DFT results

RbAg3Br6 (P1, #1), neutral bromine vacancy defect (site 1 of 6), supercell of 30 atoms; r²SCANh; calculated largest gap near E_F: 2.316 eV; calculated E_LUMO − E_HOMO: 0.000 eV
ZrPtGe (P6_3mc, #186); r²SCAN+SOC; E_form: -1.0 eV atom⁻¹
ZrZn3 (Pm-3m, #221); r2SCAN; a-axis lattice constant: 4.034 Å
Fe2Co2Pd, (101)-cut slab, around 11 Å in thickness, indices relative to the ordered structure's axes, outermost Co exchanged for Mn; N12; density of states within about 0.2 eV of the Fermi energy: 0.805 states/eV per atom; spin polarization ratio near the Fermi energy: -53.46 %; largest on-site spin moment: 3.715 μB
Mg2Cd2S3Te (R3m, #160); PBEsol; E_form: -0.8 eV atom⁻¹
ordered ScAs0.5Sb0.5 (P6_3/mmc, #194), neutral arsenic-on-antimony antisite defect, supercell of 32 atoms; r2SCAN; mean radial shift ⟨Δr⟩ of the defect's first neighbours (negative if inward): -0.101 Å; largest displacement of a host atom: 0.101 Å
Mg2Sc3Cu (P4/mmm), (110) surface, 6.9 Å film; r2SCAN; electron work function: 3.4 eV
MgMnAu2(110) (Fm-3m, #225), film thickness 9.0 Å; r2SCAN; spin polarization ratio near the Fermi energy: -18.53 %; largest on-site spin moment: 4.466 μB